Simulation summary

## diamond-cubic C (space group Fd-3m, No. 227), Pdᵢ migration, neutral
r2SCAN meta-GGA results
ΔE_m for 3D migration: 4.06 eV